Simulation summary

orthorhombic ordered Sn0.5Ge0.5N (Ima2); DFT (r2SCAN); volume 13.9 Å^3/atom
cubic Mg4Ag3Au (Im-3m); DFT (r2SCAN); volume 17.8 Å^3/atom